Simulation summary

Within PBEsol, a (110) film of Y3ZnGa2 (about 10 Å thick) is found to have an average DOS within approximately ±0.2 eV of the Fermi level of 0.735 states/eV per atom.